Within hybrid DFT (HSE06), Cs2Al2Sb2O7 (#164) is found to have a computed band gap of 4.69 eV.

orthorhombic perovskite ScCrO3 was studied in a study of an altermagnet's splitting in HSE06 (with r²SCAN+U's k-mesh correction), where its HSE06-calculated average altermagnetic (AM) splitting of opposite-spin bands equals 0.025 eV.

Within r²SCAN+U+rVV10, Rb2FeI4 (#2) is found to have an atomic volume of 42.9 Å^3/atom.

Within DFT (PBEsol), MgIr5Be2B2 (#65) is found to have an atomic volume of 11.8 Å^3/atom.